DFT results

Within PBEsol, Si: silicon with 3 C and 2 N added, structure 8da4bb is found to have a total energy change from the initial state of -0.94 eV.

Within r2SCAN, HfO2: monoclinic HfO2 with 1 C, 1 N and 1 H added, and 1 O removed, structure 177e95 is found to have a total energy change from the initial state of -7.86 eV.